DFT results

When the ligand transfer F* + Al(CH3)3 → CH3* + AlF(CH3)2, which hands CH3 to a top Si atom (originally bonded to 3 O and 1 F) on a-SiO₂ with 4.1 F/nm² (1.45 nm² slab cell) is calculated with ωB97M-V//r2SCAN+rVV10 (remark: not checked against measurements; one patch of a glass that a learned potential made), the adsorption energy before reaction (negative if bound) is -0.66 eV, the reaction energy from the separated reactants to the separated products is -0.72 eV, the reaction energy to the adsorbed products, referenced to the separated reactants, excluding desorption is -1.40 eV and the E_des of the gaseous product is 0.68 eV.
When the etch step ClF3(g) → ClF2 (on 1 O) + F (on 1 Mo) (ClF3 breaking its Cl-F bond) on bare (010) surface of α-MoO₃ (1.29 nm² slab cell) is calculated with r2SCAN+rVV10 (remark: not checked against measurements; the slab may be too thin), the adsorption energy before reaction (negative if bound) is -0.40 eV and the E(product) − E(separated reactants) is 0.03 eV.
We ran r2SCAN+rVV10 on the etch step (*Si)3Si• + CHF3(g) → (*Si)3SiF + CHF2(g) (the dangling bond taking F from CHF3) on (111) surface of silicon with one F atop every top-layer Si atom (1.15 nm² slab cell) (remark: not checked against measurements) and found that its adsorption energy before reaction (negative if bound) is -0.23 eV, its reaction energy from the separated reactants to the separated products is -0.29 eV, its reaction energy to the adsorbed products, referenced to the separated reactants, excluding desorption is -0.43 eV and its E_des of the gaseous product is 0.14 eV.
We ran ωB97M-V//r2SCAN+rVV10 on the etch step (*Ge)2(*SiF)GeF + HF(g) → (*Ge)2GeF2 + *SiHF (HF breaking the Ge-Si dimer bond) on Si0.5Ge0.5(100)-(2×1), with one F on each dimer atom (1.22 nm² cell) (remark: not checked against measurements; one random arrangement of the alloy) and found that its adsorption energy before reaction (negative if bound) is -0.43 eV and its E(product) − E(separated reactants) is -0.93 eV.
When the ligand transfer O* + Hacac → O-H* + acac*, which hands acac to a top Hf atom (originally bonded to 6 O) on m-HfO₂(1̄11), clean surface (1.31 nm² slab cell) is calculated with ωB97M-V//r2SCAN+rVV10 (remark: not checked against measurements), the adsorption energy before reaction (negative if bound) is -1.86 eV, the E(product) − E(separated reactants) is -2.80 eV and the reaction energy (from the separated reactants to the product, in the surface's lowest form found) is -3.03 eV.
When the etch step (*N)SiF3 + HF(g) → *NH + SiF4(g) (HF breaking the last Si-N back bond; once the site has reacted with 2 HF) on amorphous Si₃N₄ surface bearing 4.3 fluorine atoms and 4.3 NH groups per square nanometer (at the Si atom initially coordinated to three F at 1.57, 1.58 and 1.58 Å and one N at 1.67 Å, breaking the 1.67 Å bond, 1.16 nm² supercell) is calculated with rev-vdW-DF2//r2SCAN+rVV10 (remark: not checked against measurements; one patch of a glass that a learned potential made; one site of one small amorphous model; the surface is metastable, as it has a lower form), the reactant adsorption energy (negative if bound) is -0.30 eV.
We ran rev-vdW-DF2//r2SCAN+rVV10 on the reaction O-Zr(NEtMe)3* + H2O → O-Zr(NEtMe)2(OH)* + HNEtMe (co-reactant's ligand exchange; following O-H* + Zr(NEtMe)4 → O-Zr(NEtMe)3* + HNEtMe; the grafted Zr is bonded to two O of the surface) on hydroxylated monoclinic ZrO2(-111), with 4.5 bridging OH per nm² (1.33 nm² cell) (remark: not checked against measurements) and found that its adsorption energy before reaction (negative if bound) is -1.05 eV, its reaction energy from separated reactants to separated products is -0.70 eV, its ΔE_rxn from the separated reactants to the separated products, at the most favourable site found is -0.88 eV, its reaction energy to the adsorbed product state, referenced to the separated reactants, before desorption is -0.79 eV and its product desorption energy is 0.09 eV.
When the reaction NH3(g) + CH3* → NH2* + CH4(g) (exchange with a surface group; the molecule's H atom bonds to the surface group's C atom, and the rest of the molecule stays on the surface) at a surface Ga atom on (0001)-oriented GaN with an otherwise H-terminated surface and one Mg in place of the nearest top atom of the same kind that is not bound to the reacting site (θ(H) = 3/4, H adsorbed on a neighbouring Ga atom, in-plane cell area 1.05 nm²) is calculated with HSE06-D3(BJ)//r2SCAN+rVV10 (remark: not checked against measurements; other bonds change too; the surface rearranged as it relaxed), the adsorption energy before reaction (negative if bound) is -0.60 eV, the reaction energy from separated reactants to separated products is -0.48 eV, the reaction energy to the adsorbed product state, referenced to the separated reactants, before desorption is -0.70 eV and the product desorption energy is 0.22 eV.